According to r2SCAN meta-GGA, ScY₂AlO₆ [C2/m] has a formation enthalpy of -3.69 eV/atom.